According to HSE06, Na2AlGaTe4 [Pc] has an avg. NN distance at the Na site (4 neighbors) of 3.119 angstrom.

At the HSE06 level, NaAl2S3I [Cm, #8] shows an avg. NN distance at the Na site (4 neighbors) of 2.901 angstrom.